Calculations on monoclinic Bi8PdRh3 (space group C2/m, no. 12) with r2SCAN meta-GGA yield a mean distance from Pd to its 8 nearest neighbours of 2.931 Å and a mean distance from Rh to its 8 nearest neighbours of 2.901 Å.
Calculations on orthorhombic Zr3Pd2PtZn3In3 (space group Imm2, no. 44) with r2SCAN meta-GGA yield a mean distance from Pd to its 8 nearest neighbours of 2.854 Å.